Calculated properties

DFT (LDA) predicts that a sheet of TiS2 in P-3m1 (2 layers) (remark: doubtful) has an average DOS within approximately ±0.2 eV of the Fermi level of 0.167 states/eV per atom.
DFT-PBEsol gives the (010) surface of TaW in Cmm2 (6.9 Å film) an average DOS within approximately ±0.2 eV of the Fermi level of 0.935 states/eV per atom.
DFT-r2SCAN predicts that a (111) thin film of CuNi3 intermetallic (~8 Å thick, outermost Cu replaced by Co) has an average DOS within approximately ±0.2 eV of the Fermi level of 0.918 states/eV per atom, a spin polarization P close to the Fermi level of -73.44 % and a largest atomic spin magnetic moment of 2.089 μ_B.
DFT-PBEsol gives a (110) thin film of Au3CuIn2 intermetallic (~8 Å thick, outermost In replaced by Ga) an average DOS within approximately ±0.2 eV of the Fermi level of 0.362 states/eV per atom.
DFT-r2SCAN gives the (100) surface plane of tetragonal ThCoSi3 (thorium cobalt silicide) in I4mm, tetragonal (film thickness 10.3 Å) an average DOS within approximately ±0.2 eV of the Fermi level of 0.382 states/eV per atom.
r²SCAN+SOC gives tetragonal ThSbTe in P4/nmm, tetragonal an average DOS within approximately ±0.2 eV of the Fermi level of 0.416 states/eV per atom.
DFT-PBE predicts that the (11-20) surface of Ni3N in P6322 (6.9 Å film) (remark: doubtful) has an average DOS within approximately ±0.2 eV of the Fermi level of 0.759 states/eV per atom.
optB88-vdW predicts that the (010) surface of ZrGeSi in Fdd2 (11.4 Å film) has an average DOS within approximately ±0.2 eV of the Fermi level of 0.524 states/eV per atom.